Computed values

PBEsol on r2SCAN geometries predicts that the (111) intrinsic stacking fault in cubic Ir (space group #225) has a fault energy per unit area of 387 mJ/m².
LDA on r2SCAN geometries gives the (111) intrinsic stacking fault in cubic Te1 Zn1 (space group #216) (normal strain of −3% across the plane (negative = compressive), σ_⊥ held at the resulting value and its work included) (remark: not checked against measurements) a fault energy per unit area of 35.2 mJ/m².
PBEsol on r2SCAN geometries gives the coherent twin boundary with (112) as the twin plane in cubic Nb (space group #229) (translated parallel to the fault from the ideal position, stretched 2% along both in-plane axes) (remark: not checked against measurements) a fault energy per unit area of 261 mJ/m².
r2SCAN gives the (111) intrinsic stacking fault in a zinc-blende Ga0.25Al0.75P random alloy (no solute redistribution) (remark: this method missed its lab check) a stacking fault energy of 28.1 mJ/m².
PBEsol on r2SCAN geometries predicts that the coherent twin boundary with (111) as the twin plane in cubic Ru (space group #225) (in-plane biaxial strain of +2% (positive = tensile)) (remark: not checked against measurements) has a fault energy per unit area of -318 mJ/m².
PBEsol on r2SCAN geometries predicts that the (111) coherent twin boundary with an anion twin plane in cubic N1 Zr1 (space group #225) (remark: not checked against measurements) has a fault energy per unit area of 1090 mJ/m².
r2SCAN predicts that the intrinsic stacking fault on (111) in ZnS (space group F-43m) (under 3% compressive strain along the plane's normal, counting the work against that constant stress) (remark: not checked against measurements) has a fault energy per unit area of 22.1 mJ/m².
LDA on r2SCAN geometries gives the (111) nanotwin three interplanar spacings thick in cubic Cd1 S1 (space group #216) (for the two interfaces together) (remark: not checked against measurements) a fault energy per unit area of -4.6 mJ/m².
r2SCAN predicts that the (111) intrinsic stacking fault in cubic Pb (space group #225) has a fault energy per unit area of 55.2 mJ/m² and an unrelaxed fault energy of 56.8 mJ/m².
r2SCAN gives the I_2 stacking fault on the (0001) plane of a chemically disordered hcp Ti0.917Al0.083 alloy (no solute redistribution) (remark: this method missed its lab check; a lower, probably false magnetic state was set aside; this method probably overstates the magnetism) a stacking fault energy of 215 mJ/m².
PBEsol on r2SCAN geometries predicts that the I2-type BSF on (0001) in hexagonal Ga1 N1 (space group #186) (short supercell) (remark: the same calculation in r2SCAN missed its lab check on alloys) has a fault energy per unit area of 42.5 mJ/m².
HSE06 on r2SCAN geometries predicts that the twin-like I3 (T2) stacking fault on (0001) planes in hexagonal Al1 N1 (space group #186) (remark: not checked against measurements) has a fault energy per unit area of 231 mJ/m².
PBEsol on r2SCAN geometries predicts that the I3 (T2) stacking fault on (0001) in Re (space group P63/mmc) (remark: not checked against measurements) has a fault energy per unit area of 53.9 mJ/m².
HSE06 on r2SCAN geometries gives the antiphase boundary on (110) in BN (space group F-43m) (after sliding sideways from the ideal structure, under 3% tensile strain along the plane's normal, counting the work against that constant stress) (remark: not checked against measurements) a fault energy per unit area of 5937 mJ/m².
LDA on r2SCAN geometries gives the coherent twin on (111) whose composition plane is a cation layer in cubic N1 Sc1 (space group #225) (remark: not checked against measurements) a fault energy per unit area of 890 mJ/m².
PBEsol on r2SCAN geometries predicts that the extrinsic SF on (111) in cubic Ga1 P1 (space group #216) (remark: not checked against measurements) has a fault energy per unit area of 33.8 mJ/m².